Simulation summary

## perovskite SrHfO3 with 1 Mg for Hf and 1 W for Hf in 8 formula units, lowest arrangement found, stress-free, space group P-1, pseudocubic axes a ≤ b ≤ c, single domain at 0 K and fixed strain
LDA results
remark: the same calculation in r2SCAN+rVV10 missed its lab check
smallest principal component of the static permittivity tensor: 27.6
second-largest eigenvalue of the total (electronic + ionic) dielectric tensor: 32.3
maximum principal static relative permittivity: 39.7

## O/Ag(100) with 0.8 O atoms nm⁻² adsorbed on the originally clean surface, reaction H2O(g) → O(surface) + H2(g), 1.33 nm^2 surface supercell
RPBE//r²SCAN+rVV10 results
remark: r2SCAN+rVV10 missed its lab check
mean ΔE_rxn from zero up to this coverage: 2.07 eV

## fcc Cu Σ5(310)[001] STGB (Ta on a host site at the boundary), GB coverage of one Ta atom per 0.20 nm², uniaxial strain along the GB normal at 0 K with no lateral strain, 40-site bicrystal supercell, shortest dimension 3.6 Å, 12 Å between GBs, zero strain at the solute-free bicrystal length, positive in tension
PBEsol results
remark: not fully relaxed
normal stress at 24.75% strain: 16.4 GPa
normal stress at 25.5% strain: 16.6 GPa
normal stress at 27% strain: 15.3 GPa

## monoclinic hafnium(IV) oxide, N substituting for O complexed with the Cu interstitial, charge -1, spin 1/2, on the O site with 4 Hf at a mean 2.20 Å, about C1 symmetry, nucleus: Cu with 3 O at 1.97 to 2.24 Å, 1 N at 2.11 Å and 6 Hf at 2.63 to 2.82 Å, part of the defect and with the most spin
r²SCAN on HSE06 geometries results
remark: transition-metal guests' couplings missed their lab check; this charge is never the stable one
⁶³Cu isotropic hyperfine constant: 1762 MHz
axial hyperfine parameter b of copper-63 (A∥ = a_iso + 2b): 47.0 MHz

## amorphous gallium zinc oxide with an atomic Ga:Zn ratio of 5:1, Zn atom (neighbours O at 1.88, 1.91, 2.01 and 2.31 Å; nearest metal Ga at 2.89 Å; 2.7 Å from the defect) at interstitial H (charge +1; as a hydroxyl; nearest metals Ga at 2.4 Å, Ga at 2.4 Å, Ga at 2.6 Å, Zn at 2.7 Å and Zn at 3.1 Å)
r²SCAN ΔSCF results
remark: not checked against measurements; a learned potential made the glass; without the cell's charged background, about 0.2 eV higher per unit of positive charge
Zn 2p BE shift vs. mean Zn BE of the defect-free film: 0.66 eV

## amorphous gallium zinc oxide with an atomic Ga:Zn ratio of 1:2, O atom (bonded to 1 Ga and 3 Zn; 3.82 Å from the defect) at interstitial H (charge -1; as a hydroxyl; nearest metals Zn at 2.2 Å, Zn at 2.4 Å, Zn at 2.5 Å, Zn at 2.6 Å and Zn at 2.7 Å)
HSE06 on r²SCAN geometries results
remark: such values missed their lab check; a learned potential made the glass; metals trap two of the electrons, and in HSE06 such forms are almost never as stable as charge +1; includes a lasting rearrangement of the glass; the sign means little, as η is near 1
¹⁷O quadrupolar coupling constant C_Q: 3.17 MHz

## CH3CH2OH* → CH2CH2OH* + H* on Rh(111) precovered with 3.0 PF3/nm², cell cross-section 1.01 nm^2
harmonic transition-state theory on rev-vdW-DF2 results
remark: this method missed its lab check on clean surfaces' barriers; any barrier to entering the layer is left out
log10(reaction probability per collision from the gas) at 300 °C, site blocking by the layer ignored: -1.8

## non-crystalline In–Ga–Zn oxide with [In]:[Ga]:[Zn] = 1:1:4, Ga atom (bonded to 4 O; 3.16 Å from the defect) at an O vacancy holding one H (charge +1; as H on metal; the missing O was bonded to 1 In, 1 Ga and 2 Zn; nearest metals Ga at 1.8 Å, Zn at 2.0 Å, In at 2.5 Å, Zn at 2.6 Å and Ga at 3.2 Å)
r²SCAN results
remark: not checked against measurements; a learned potential made the glass; without the cell's charged background, about 0.2 eV higher per unit of positive charge; with the core hole its sign may differ
Ga 1s binding energy shift in the initial-state approximation, relative to the Ga mean in the pristine film: -0.22 eV
initial-state Ga 1s core-level binding energy shift relative to the same atom in the defect-free structure: 0.10 eV

## MgZn3Se4 (space group P-43m), Ag on Zn's site, an ordered alloy, in the growth that favours it most, with chemical potentials relative to the elements of -0.18 eV for Ag and -1.66 eV for Zn
r²SCAN with HSE06 band edges + a polaron self-interaction correction results
remark: not checked against measurements
E_form at the VBM (q = 0): 0.77 eV

## C interstitial near the interface of SiO2 on the (0001) and (000-1) faces of 4H-SiC, model 3, 0.9 Å into the amorphous SiO2 from interface 1, the Si face, (0001), of 4H-SiC against SiO2, bonded to 1 C + 1 H at charge +2, bonded to 1 C + 1 H + 1 Si at charge -2
HSE06 results
remark: one site in one model; the defect moves or rebonds away from this site
M_tot (spin) for charge state +1: 1 Bohr magnetons
nearest-neighbor distance of the C atom, to H, charge state +1: 1.082 Å
atomic charge of C in the intrinsic atomic orbital basis, charge state +1: -0.42 e
largest atomic Hirshfeld spin population, on C, charge state +1: 0.66 Bohr magnetons

## periclase (magnesium monoxide), Ti substituting for Mg, spin-polarized, total moment 0 μB at charge state +2 and 1 μB at charge state +1
r²SCAN results
remark: such energies were too low in their lab check
photon energy of vertical emission on electron capture at charge +2, if radiative: 1.87 eV
optical ionization energy (vertical) for electron detrapping from charge +1: 4.30 eV
E_em for hole capture at q = +1 (vertical, if radiative): 1.39 eV
vertical photoionization energy for hole emission from charge state +2: 3.82 eV

## amorphous In-Ga-Zn oxide (In:Ga:Zn = 4:1:1), O atom (bonded to 2 In and 1 Ga at 1.84 to 2.16 Å), defect-free, quenched sample 5
HSE06 on r²SCAN geometries results
remark: such values missed their lab check; a learned potential made the glass
¹⁷O quadrupolar coupling constant C_Q: 4.09 MHz

## amorphous indium zinc oxide with an atomic In:Zn ratio of 2:1, O atom (bonded to 2 In and 2 Zn; 2.53 Å from the defect) at an O vacancy holding one H (charge +1; as H on metal; the missing O was bonded to 4 In and 1 Zn; nearest metals Zn at 2.1 Å, In at 2.3 Å, In at 2.3 Å, In at 2.5 Å and In at 2.7 Å)
r²SCAN results
remark: such values missed their lab check; a learned potential made the glass; the sign means little, as η is near 1
¹⁷O quadrupolar coupling constant C_Q: -3.43 MHz
electric field gradient asymmetry parameter: 0.95

## CdTe:Li (F-43m, N_Li = 2.3×10²⁰ cm⁻³, 1.56% of Cd sites), ordered neutral dopants, r2SCAN+rVV10 lattice parameters of the pristine host, spin-orbit coupling neglected
r²SCAN results
remark: not checked against measurements
Fermi level position below the valence band maximum of the undoped host at the same hole concentration with a jellium background: 0.081 eV

## (2×1)-reconstructed silicon (100) surface with one fluorine atom bonded to each dimer atom, one impact of a neutral 5 eV F atom, normal incidence, aimed 0.1 Å from the highest Si atom, on a line passing 0.59 Å from an F 1.5 Å above the top and 0.10 Å from an Si at the top, slab at 0 K
r²SCAN+rVV10 on r²SCAN geometries results
remark: not checked against measurements; one trajectory, not a mean
ΔE_final of the relaxed F-holding slab and everything that left it, at rest, relative to the untouched slab plus free F: -3.96 eV

## clean β-Si3N4(0001) surface, surface Si atom (bonded to 3 N and H; 0.4 Å below the adsorbate-free surface's top heavy atom) beside intact adsorbed Sn(NMe2)4, adsorbed at an areal density of 0.67/nm²
r²SCAN ΔSCF on r²SCAN+rVV10 geometries results
remark: its lab check passed, but had no case like this; the surface is metastable, as it has a lower form
Si 2p3/2 core-level binding energy (CLBE, from the surface's pre-adsorption vacuum level, aligned to one measured peak): 106.64 eV
Si 2p3/2 core-level shift with respect to the substrate line: -0.17 eV
initial-state contribution to the Si 2p3/2 core-level shift relative to the substrate peak: 0.17 eV
final-state relaxation term in BE(Si 2p3/2) − BE(substrate Si 2p3/2): -0.34 eV

## wurtzite gallium mononitride (space group P63mc, #186), Cd substituting for Ga complexed with a native Ga interstitial, charge +1, spin 1/2, about Cs symmetry, nucleus: N with 4 Ga at 1.94 to 1.97 Å, 2.79 Å from the atom with the most spin
PBEsol on HSE06 geometries results
remark: this charge is never the stable one
a_iso(¹⁴N): 26.1 MHz
axial part b of the ¹⁴N hyperfine interaction (A∥ = a_iso + 2b): 2.52 MHz
¹⁴N quadrupole coupling constant e²qQ/h: 0.58 MHz
site spin magnetisation (Voronoi-cell integration): 0.059 electrons

## non-crystalline In–Ga–Zn oxide with [In]:[Ga]:[Zn] = 2:1:2, Ga atom (bonded to 5 O; 3.40 Å from the defect) at an O vacancy holding one H (charge -1; as H on metal; the missing O was bonded to 2 In and 2 Zn; nearest metals In at 2.0 Å, Zn at 2.0 Å, In at 2.1 Å, Zn at 2.3 Å and Ga at 3.4 Å)
LAK on r²SCAN geometries results
remark: such values missed their lab check; a learned potential made the glass; it may ionize in a larger cell; metals trap two of the electrons, and in HSE06 such forms are almost never as stable as charge +1
C_Q(⁷¹Ga): -15.0 MHz

## bare GaP(110) surface, etch step *Ga + *PH2 + HBr(g) → *Ga-Br + PH3(g) (HBr turning PH2 into PH3; once the site has reacted with 2 HBr), 1.25 nm^2 surface supercell
ωB97M-V//r²SCAN+rVV10 results
remark: not checked against measurements; a higher saddle may lie on the way; the saddle covers only a later part of the step
activation energy E_a, referenced to the adsorbed state: 0.87 eV
E_TS relative to the separated reactants: 0.44 eV

## CuAl2 (space group I4/mcm), randomly placed Ag atoms on Al sites, 2.9 per 100 lattice sites, or 4% of the Al sites
PBEsol results
atomic RMSD from ideal lattice sites: 0.05 Å
maximum principal strain relative to the perfect crystal at equal volume, in any cell, ±2 percentage points: 1.0 %

## C (space group Fd-3m), Au on C's site, charge -1, spin 1, about C3v symmetry, nucleus: C with 3 C at 1.48 to 1.49 Å and 1 Au at 1.89 Å, 1.89 Å from the atom with the most spin
DD-PBE0 on HSE06 geometries results
isotropic HFCC for ¹³C: -4.04 MHz
b(¹³C) (where A∥ = a + 2b): -1.14 MHz
site spin magnetisation (Voronoi-cell integration): 0.012 electrons

## a-SiO2 with OH coverage of 4.1 nm⁻², C atom (in a molecule with no bond to the surface; bonded to 3 H and Si; one of 3 alike) of intact adsorbed SiMe3F, adsorbed at an areal density of 0.69/nm²
r²SCAN on r²SCAN+rVV10 geometries results
remark: one small patch, and a learned potential made the glass; the surface is metastable, as it has a lower form
atoms-in-molecules (AIM) charge on C in the ground state: -0.78 e
Bader charge on C in the core-hole state, including the charge of the hole: -1.44 e
Bader electrons gained by the adsorbate upon core-hole creation (overestimates the charge transfer): 0.05
initial-state C 1s CLS range over like atoms (max − min): 0.07 eV

## the reaction cyclo[CH(SiI2)CHCHCHCH]* → cyclo[CH(SiI)CHCHCHCH]* + I* on Si-terminated HfSi(210) (axes b < c < a)
harmonic transition-state theory on rev-vdW-DF2 results
remark: this method missed its lab check on barriers
log10 k_f(200 °C) in s⁻¹: 12.3
log10 k_f(300 °C) in s⁻¹: 12.3
log10 k_f(400 °C) in s⁻¹: 12.3
common logarithm of the rate constant of the back reaction in s⁻¹ per site, at 300 °C and unit coverages: 10.9

## amorphous indium gallium oxide with an atomic In:Ga ratio of 1:5, O atom (bonded to 3 Ga; 2.67 Å from the defect) at an O vacancy holding one H (charge +1; as H on metal; the missing O was bonded to 3 Ga; nearest metals Ga at 1.5 Å, Ga at 1.9 Å, Ga at 3.4 Å, Ga at 3.6 Å and Ga at 3.6 Å)
r²SCAN results
remark: such values missed their lab check; a learned potential made the glass; includes a lasting rearrangement of the glass
¹⁷O quadrupolar coupling constant C_Q: 5.12 MHz
electric field gradient asymmetry parameter: 0.23